Simulation summary

- C replacing Si near the SiO₂/4H-SiC interfaces on both polar faces (model 3), SiO₂/4H-SiC(0001) (Si face) interface 1, site in the 4H-SiC 3.2 Å from the interface, 4 C neighbours: HSE06 hybrid DFT (remark: one site in one model; this method missed its lab check; includes rebonding) vertical -1-to-0 level measured from the valence band maximum of 4H-SiC 2.03 eV, reorganization energy in the final charge state, q = -1 → 0 0.91 eV, mass-weighted atomic displacement on charge capture or emission, ΔQ (0/-1) 6.9 amu^½ Å